1. bare Cu(111) surface, reaction 2 CH3SO3* → C2H6SO3* + SO3* at a full inhibitor layer of methanesulfonic acid (bound by MeSO3H → CH3SO3* + ½ H2; 5.4 per nm²), 1.48 nm² of surface per supercell: transition-state theory on rev-vdW-DF2//r²SCAN+rVV10 (remark: r2SCAN+rVV10 missed its lab check on layers' densities and losses; with estimated vibrations) log10 of the rate constant of the forward reaction in s⁻¹ (250 °C) -3.6
2. amorphous HfO₂ with 6.7 OH/nm², reaction C4H9S* → C4H8 + S* + H* at a full inhibitor layer of butanethiol (bound by BuSH + OH* → C4H9S* + H2O; 3.3 per nm²), 1.19 nm² of surface per supercell: transition-state theory on rev-vdW-DF2//r²SCAN+rVV10 (remark: r2SCAN+rVV10 missed its lab check on layers' densities and losses; one patch of a glass that a learned potential made; with estimated vibrations) log10 of the rate constant of the forward reaction in s⁻¹ (250 °C) -5.4
3. amorphous Ta₂O₅ with 4.7 OH/nm², reaction C5H13O2Si* + H* → C3H8 + C2H6O2Si* at a full inhibitor layer of trimethoxy(propyl)silane (bound by Si(nPr)(OMe)3 + H* → SiC5H13O2* + CH4O; 1.6 per nm²), 1.27 nm² of surface per supercell: transition-state theory on rev-vdW-DF2//r²SCAN+rVV10 (remark: r2SCAN+rVV10 missed its lab check on layers' densities and losses; one patch of a glass that a learned potential made; the slab has a lower form; with estimated vibrations) log10 of the rate constant of the forward reaction in s⁻¹ (250 °C) -2.8
4. bare Ru(0001) surface, reaction CHO2* → CHO* + O* at a full inhibitor layer of HCOOH (bound by HCOOH → CHO2* + ½ H2; 7.6 per nm²), 1.57 nm² of surface per supercell: transition-state theory on rev-vdW-DF2//r²SCAN+rVV10 (remark: r2SCAN+rVV10 missed its lab check on layers' densities and losses; a higher saddle may lie on the way; with estimated vibrations) log10 of the rate constant of the forward reaction in s⁻¹ (250 °C) -4.5
5. amorphous Al₂O₃ with 7.2 OH/nm², reaction C3H7Cl2Si* + H* → C3H8 + Cl2Si* at a full inhibitor layer of trichloro(propyl)silane (bound by Si(nPr)Cl3 + H* → SiC3H7Cl2* + HCl; 2.7 per nm²), 1.11 nm² of surface per supercell: transition-state theory on optB88-vdW//r²SCAN+rVV10 (remark: r2SCAN+rVV10 missed its lab check on layers' densities and losses; a lower path may exist; one patch of a glass that a learned potential made; the saddle may be that of another motion; the slab has a lower form; with estimated vibrations) log10 of the rate constant of the forward reaction in s⁻¹ (250 °C) -8.6
6. hydroxylated ZrO₂(1̄11) in the monoclinic phase, with 4.5 bridging OH/nm², reaction C4H9S* → C4H8 + S* + H* at a full inhibitor layer of butanethiol (bound by BuSH + OH* → C4H9S* + H2O; 3.0 per nm²), 1.33 nm² of surface per supercell: transition-state theory on ωB97M-V//r²SCAN+rVV10 (remark: r2SCAN+rVV10 missed its lab check on layers' densities and losses; with estimated vibrations) log10 of the rate constant of the forward reaction in s⁻¹ (250 °C) -10.0